Computed values

MACE-MPA-0 (machine-learned potential) gives Ba4Ti3O10 (barium titanium oxide) (space group I4/mmm, No. 139) an atomic volume of 14.2 Å³/atom.
r²SCAN gives EuAg (space group Pnma) a total magnetic moment per atom of 3.68 μB/atom.
r²SCAN predicts that ZrMo7 intermetallic (space group P4/mmm, No. 123) has an atomic volume of 16.3 Å³/atom.
GGA-PBEsol gives Fe5Pt4Ni intermetallic (space group Pmmm, No. 47) (+3.6% equibiaxial strain in (001)) a total magnetic moment per atom of 1.64 μB/atom.